{"formula": "kesterite Ag₂ZnGeS₄", "sg": "I-4", "xc": "r²SCAN, of the electrons alone, at long wavelengths", "optical birefringence": 0.053, "refractive index n": 2.545}